DFT-PBEsol predicts that B1 VC (at 3 GPa) has a density of states within about 0.2 eV of the Fermi energy of 0.543 states/eV per atom, an average band velocity magnitude at EF of 4.808 10⁵ m/s, a Hill shear modulus of 226.6 GPa, an E_Hill of 555.5 GPa, an elastic tensor component C11 of 723.7 GPa and an elastic tensor component C12 of 144.6 GPa. As measured, VC (Fm-3m) at ambient pressure has a shear modulus of 159 GPa and a Young's modulus of 422 GPa.